First-principles data

Calculations on a pair made of Si substituting for Ga and an O-site vacancy in InGaZnO₄ [P2/m, #10] (with its cations ordered, on the O site with 1 Ga + 3 In neighbours at a mean 2.15 Å, net spin 1 μB at charge +2 and 0 μB at charge +1, in a metastable form at charge +1) with DD-r2SCAN (remark: one charge is never the lowest (negative U); the pair isn't bound at some charges; such values missed their lab check) yield a relaxation energy in charge state +2, from the equilibrium geometry of charge state +1 of 1.04 eV, a HR factor, q = +2, starting at the q = +1 geometry of 43, an effective vibrational energy ħΩ of the charge +2 state along the +2/+1 configuration coordinate of 20 meV, a relaxation energy in charge state +1, from the equilibrium geometry of charge state +2 of 0.73 eV, a HR factor, q = +1, starting at the q = +2 geometry of 26 and an effective vibrational energy ħΩ of the charge +1 state along the +2/+1 configuration coordinate of 21 meV.